Calculations on Ba₃SrH₆N₂Se₁₂ [P6̄] with DFT (PBE) (remark: doubtful: the cell and its end members may not have kept one structure) yield an energy of mixing from Ba2H3NSe6 and Sr2H3NSe6 in the P-62m structure of 1.693 meV/atom.